r2SCAN+rVV10 gives the etch step F2(g) → F (on a further Si) + F (on its neighbour Si), with the surface's Si-Si parted (the first reaction of F2 near the Si-Si dimer bond of (*Si)2(*SiH)SiH; doped with P; P in place of a subsurface Si, two bonds from the site) on H-terminated Si(100)-(2×1), one H per dimer atom (surface area of 1.18 nm² per cell) (remark: the path was followed in a higher electronic state) a zero-point correction to the reaction energy (from the separated reactants to the product) of 0.05 eV. r2SCAN+rVV10 predicts that the reaction O-AlMe(OiPr)* + O3 → O-Al(OiPr)(OOOMe)* (oxidant's insertion; following O-H* + AlMe2(OiPr) → O-AlMe(OiPr)* + CH4; the grafted Al is bonded to one O and one OH of the surface) on α-Al2O3(0001), hydroxylated, 15.3 bridging OH groups/nm² (A = 1.37 nm² per surface cell) has a zero-point correction to the reaction energy (from the separated reactants to the product) of 0.18 eV. r2SCAN+rVV10 gives the etch step *NiF + *F → NiF2(g) (the Ni is an adatom, and takes F from the terrace) on NiAl(110) with 1.1 F per square nanometre adsorbed on its terrace (surface area of 0.92 nm² per cell) (remark: the open-shell product is less sure) a zero-point correction to the reaction energy (to the separated products) of -0.02 eV. r2SCAN+rVV10 gives the etch step H(g) → H (on its neighbour Si), with the surface's Ge-Si parted (the first reaction of H• near the Ge-Si back bond of (*Si)2(*SiH)GeH) on Si0.5Ge0.5(100)-(2×1), with one H on each dimer atom (at a site where one Si atom starts bonded to Si at 2.35, Ge at 2.38, Ge at 2.40, Ge at 2.41 Å, 1.22 nm² cell) (remark: one random arrangement of the alloy) a zero-point correction to the reaction energy (from the separated reactants to the product) of 0.19 eV. r2SCAN+rVV10 gives the reaction N-H* + N-SiH2Cl* → (N)2SiH2* + HCl (later ligand exchange; following N-H* + SiH2Cl2 → N-SiH2Cl* + HCl; the grafted Si is bonded to one NH of the surface) on β-Si3N4(0001) terminated with 6.0 NH2 and 6.0 NH groups per nm² (A = 1.50 nm² per surface cell) (remark: may be largely strain; other bonds change too) a zero-point correction to the reaction energy (to the separated products) of -0.14 eV. r2SCAN+rVV10 gives the reaction SiH2Cl* + H* → SiH2* + HCl(g) (elimination from an adsorbed fragment; the group's Cl leaves with the other site's H, and its Si atom bonds to that site) at two neighbouring atoms of a step's edge (C-SiH2Cl and C-H) on otherwise hydrogen-terminated 4H-SiC(0001) surface with steps one bilayer high (A = 2.62 nm² per surface cell) (remark: the reference surface relaxed to a lower form) a zero-point correction to the reaction energy (to the separated products) of -0.18 eV. r2SCAN+rVV10 gives the etch step *MoI + *I → MoI2(g) (the Mo is an adatom, and takes I from the terrace) on Mo(110) with 0.9 I per nm² on its terrace (1.12 nm² cell) (remark: the open-shell product is less sure) a zero-point correction to the reaction energy (to the separated products) of -0.04 eV. r2SCAN+rVV10 gives the etch step Cl2(g) → Cl (on 1 O) + Cl (on 3 Y) (Cl2 breaking its Cl-Cl bond) on bare (111)-oriented bixbyite Y2O3 surface (simulation cell of 1.94 nm²) a zero-point correction to the reaction energy (from the separated reactants to the product) of 0.03 eV. r2SCAN+rVV10 gives the reaction Ge-S + HF → Ge-F + H-S of one molecule with one Ge-S bond in amorphous GeS2 (at one 2.14 Å bond picked for a low product, with the attacked Ge bonded to 3 S, and the leaving S to 2 Ge at an angle of 100° to the bond) (remark: a learned potential made the glass; the molecule splits at another bond first; the attacked bond doesn't fully break) a zero-point correction to the reaction energy (from the free gas and the empty glass) of 0.02 eV. r2SCAN+rVV10 gives the etch step NF3(g) → F (on 1 Ge) + NF2 (near the surface, with no covalent bond to it) (NF3 breaking its N-F bond) on bare Ge(111), with adatoms and rest atoms (2×2) (surface area of 1.66 nm² per cell) (remark: the path was followed in a higher electronic state) a zero-point correction to the reaction energy (from the separated reactants to the product) of -0.04 eV. r2SCAN+rVV10 predicts that the etch step *Al + *Cl → AlCl(g) (the Al is an adatom, and takes Cl from the terrace) on Al(111) with 0.9 Cl/nm² on the terrace (surface area of 1.10 nm² per cell) has a zero-point correction to the reaction energy (to the separated products) of -0.03 eV. r2SCAN+rVV10 predicts that the etch step *WOCl2 + *Cl → WOCl3(g) (the W is an adatom, and takes Cl from the terrace) on W(110) with 0.9 Cl/nm² on the terrace (surface area of 1.13 nm² per cell) (remark: the open-shell product is less sure) has a zero-point correction to the reaction energy (to the separated products) of -0.03 eV.